DFT results

Q: What does r2SCAN+rVV10 give for rhombohedral ordered Cs0.375Rb0.5Na0.125I (R-3m)?
A: The mean Bader basin volume (Cs) is 40.9 Å³, the mean Bader basin volume (Rb) is 31.2 Å³, the mean Bader basin volume (Na) is 12.7 Å³ and the mean Bader basin volume (I) is 64.5 Å³.

Q: What does r2SCAN+U give for rhombohedral CaNiPd3O8 (R-3m)?
A: The mean Bader basin volume (Ca) is 12.9 Å³, the mean Bader basin volume (Ni) is 9.3 Å³, the mean Bader basin volume (Pd) is 11.2 Å³ and the mean Bader basin volume (O) is 14.2 Å³.

Q: What does r2SCAN+rVV10 give for Ba6HgTe3I2 (C2/m)?
A: The mean Bader basin volume (Ba) is 30.9 Å³, the mean Bader basin volume (Hg) is 57.7 Å³, the mean Bader basin volume (Te) is 55.4 Å³ and the mean Bader basin volume (I) is 53.0 Å³.

Task: estimate the r²SCAN result for tetragonal UW4C4 (P4/m).
Answer: mean Bader basin volume (U) 16.2 Å³, mean Bader basin volume (W) 13.5 Å³ and mean Bader basin volume (C) 10.1 Å³

Task: estimate the r2SCAN+rVV10 result for trigonal RbNaCdSe2 (P3m1).
Answer: mean Bader basin volume (Rb) 28.9 Å³, mean Bader basin volume (Na) 9.3 Å³, mean Bader basin volume (Cd) 24.4 Å³ and mean Bader basin volume (Se) 42.1 Å³

Q: What does r²SCAN give for tetragonal MnFe4 (I4/m)?
A: The mean Bader basin volume (Mn) is 12.2 Å³ and the mean Bader basin volume (Fe) is 12.4 Å³.

Q: What does r²SCAN give for rhombohedral CoAuS2 (R-3m)?
A: The mean Bader basin volume (Au) is 23.4 Å³, the mean Bader basin volume (Co) is 9.0 Å³ and the mean Bader basin volume (S) is 17.5 Å³.

Task: estimate the r²SCAN result for Sc6GaSe3S2 (C2/m).
Answer: mean Bader basin volume (Sc) 11.4 Å³, mean Bader basin volume (Ga) 28.9 Å³, mean Bader basin volume (Se) 29.1 Å³ and mean Bader basin volume (S) 25.6 Å³

Task: estimate the r2SCAN+U result for Gd7Ti8O26 (P1).
Answer: mean Bader basin volume (Gd) 14.6 Å³, mean Bader basin volume (Ti) 7.7 Å³ and mean Bader basin volume (O) 14.2 Å³

Task: estimate the r²SCAN result for orthorhombic BiSc2NbO8 (Cmmm).
Answer: mean Bader basin volume (Bi) 12.7 Å³, mean Bader basin volume (Sc) 8.4 Å³, mean Bader basin volume (Nb) 9.0 Å³ and mean Bader basin volume (O) 13.7 Å³

Q: What does r2SCAN+U give for monoclinic Y2CoRhO6 (P21/c)?
A: The mean Bader basin volume (Y) is 11.6 Å³, the mean Bader basin volume (Co) is 7.3 Å³, the mean Bader basin volume (Rh) is 11.5 Å³ and the mean Bader basin volume (O) is 11.1 Å³.

Task: estimate the r2SCAN+U result for Ba3Fe2TcO9 (P-3m1).
Answer: mean Bader basin volume (Ba) 20.7 Å³, mean Bader basin volume (Fe) 7.8 Å³, mean Bader basin volume (Tc) 8.8 Å³ and mean Bader basin volume (O) 12.2 Å³

Task: estimate the r2SCAN+U result for NiIr2O6 (P42/mnm).
Answer: mean Bader basin volume (Ni) 8.1 Å³, mean Bader basin volume (Ir) 11.4 Å³ and mean Bader basin volume (O) 10.4 Å³

Task: estimate the r²SCAN result for GdSiBO5 (P31).
Answer: mean Bader basin volume (Gd) 14.3 Å³, mean Bader basin volume (Si) 2.8 Å³, mean Bader basin volume (B) 1.1 Å³ and mean Bader basin volume (O) 13.5 Å³

Q: What does r²SCAN give for tetragonal TiPt12In3 (P4/mmm)?
A: The mean Bader basin volume (Ti) is 8.7 Å³, the mean Bader basin volume (Pt) is 17.2 Å³ and the mean Bader basin volume (In) is 12.8 Å³.

Q: What does r²SCAN give for tetragonal ScIrSi3 (I4mm)?
A: The mean Bader basin volume (Sc) is 11.7 Å³, the mean Bader basin volume (Ir) is 28.1 Å³ and the mean Bader basin volume (Si) is 13.7 Å³.

Task: estimate the r2SCAN+rVV10 result for monoclinic RbCl5 (Cm).
Answer: mean Bader basin volume (Rb) 27.1 Å³ and mean Bader basin volume (Cl) 29.5 Å³

Q: What does r²SCAN give for tetragonal UAsS (P4/nmm)?
A: The mean Bader basin volume (U) is 19.7 Å³, the mean Bader basin volume (As) is 21.3 Å³ and the mean Bader basin volume (S) is 23.3 Å³.

Task: estimate the r²SCAN result for rhombohedral Li3CaVN3 (R-3).
Answer: mean Bader basin volume (Li) 3.1 Å³, mean Bader basin volume (Ca) 12.9 Å³, mean Bader basin volume (V) 10.3 Å³ and mean Bader basin volume (N) 19.2 Å³

Task: estimate the r²SCAN result for tetragonal Sc2ZrPt9 (P4/mmm).
Answer: mean Bader basin volume (Sc) 9.2 Å³, mean Bader basin volume (Zr) 11.3 Å³ and mean Bader basin volume (Pt) 17.9 Å³

Q: What does r²SCAN give for Li7H5O (Cmcm)?
A: The mean Bader basin volume (Li) is 3.3 Å³, the mean Bader basin volume (O) is 18.6 Å³ and the mean Bader basin volume (H) is 12.9 Å³.

Task: estimate the r²SCAN result for orthorhombic MnIr3Al4 (Pmmm).
Answer: mean Bader basin volume (Mn) 15.1 Å³, mean Bader basin volume (Ir) 24.2 Å³ and mean Bader basin volume (Al) 5.0 Å³

Task: estimate the r²SCAN result for hexagonal HfTa2AlC2 (P63/mmc).
Answer: mean Bader basin volume (Hf) 10.8 Å³, mean Bader basin volume (Ta) 15.3 Å³, mean Bader basin volume (Al) 16.8 Å³ and mean Bader basin volume (C) 12.0 Å³

Q: What does r²SCAN give for LuIrZn4 (F-43m)?
A: The mean Bader basin volume (Lu) is 13.3 Å³, the mean Bader basin volume (Ir) is 23.4 Å³ and the mean Bader basin volume (Zn) is 13.0 Å³.

Q: What does r²SCAN give for hexagonal BaPd6Ga4 (P-6m2)?
A: The mean Bader basin volume (Ba) is 23.3 Å³, the mean Bader basin volume (Pd) is 18.5 Å³ and the mean Bader basin volume (Ga) is 13.7 Å³.

Q: What does r²SCAN give for orthorhombic Mn5Ga (Cmmm)?
A: The mean Bader basin volume (Mn) is 14.1 Å³ and the mean Bader basin volume (Ga) is 17.4 Å³.

Task: estimate the r²SCAN result for CaIrPdGe2 (I-4m2).
Answer: mean Bader basin volume (Ca) 13.5 Å³, mean Bader basin volume (Ir) 22.9 Å³, mean Bader basin volume (Pd) 19.0 Å³ and mean Bader basin volume (Ge) 17.9 Å³

Task: estimate the r2SCAN+rVV10 result for Rb4Ce3HfSe8 (R-3m).
Answer: mean Bader basin volume (Rb) 28.5 Å³, mean Bader basin volume (Ce) 21.8 Å³, mean Bader basin volume (Hf) 14.8 Å³ and mean Bader basin volume (Se) 38.0 Å³

Q: What does r2SCAN+U give for rhombohedral La2CoGeO6 (R-3)?
A: The mean Bader basin volume (La) is 17.4 Å³, the mean Bader basin volume (Co) is 8.5 Å³, the mean Bader basin volume (Ge) is 5.9 Å³ and the mean Bader basin volume (O) is 11.7 Å³.

Task: estimate the r2SCAN+U result for La4Ti9Si4O30 (C2/m).
Answer: mean Bader basin volume (La) 17.8 Å³, mean Bader basin volume (Ti) 7.4 Å³, mean Bader basin volume (Si) 2.7 Å³ and mean Bader basin volume (O) 13.5 Å³

Task: estimate the r²SCAN result for tetragonal FeSn4 (I4/mmm).
Answer: mean Bader basin volume (Fe) 14.6 Å³ and mean Bader basin volume (Sn) 26.4 Å³

Q: What does r2SCAN+rVV10 give for tetragonal CaHfBi (P4/nmm)?
A: The mean Bader basin volume (Ca) is 15.0 Å³, the mean Bader basin volume (Hf) is 22.5 Å³ and the mean Bader basin volume (Bi) is 43.4 Å³.